Ga2Co15Ce2 [R-3m]
functional: r²SCAN
formation energy: -0.07 eV per atom

Pd2GdNaF8 [I422]
functional: r²SCAN
formation energy: -2.66 eV per atom